First-principles data

At the r2SCAN-D4/SMD//B3LYP-D4 with no outer waters level, the aqueous conversion of [Pb(C2H7NO)(OH)]⁺ (distorted trigonal pyramidal, singlet, ligand bound by 1 alcohol OH and 1 amine N, protonated at coordinated alcohol O) to [Pb(C2H6NO)(H2O)]⁺ (trigonal pyramidal, singlet, ligand bound by 1 alcohol O and 1 amine N) (balanced by liquid water; ligand, in any protonation state: ethanolamine) (remark: not checked against measurements) shows a standard free energy change ΔG° at 25 °C of -3.6 kJ/mol.